| Compound | Space group | System | Functional | Result |
|---|---|---|---|---|
| Co3Si | Cmcm | (001) surface, 3.6 Å film | r²SCAN | density of electronic states g(E) within roughly 0.2 eV on either side of the Fermi level 0.553 states/eV per atom; spin polarisation in the vicinity of the Fermi level -55.13 %; maximum atom-resolved spin moment 2.002 Bohr magnetons |
| Ba2Au2Al6Si3 | I4mm, No. 107 | Hg atom occupying an Al lattice site (next to 1 Al and 4 Au), 1 in 12 | SevenNet-l3i5 (machine-learned potential) | substitution energy E_sub 0.8 eV |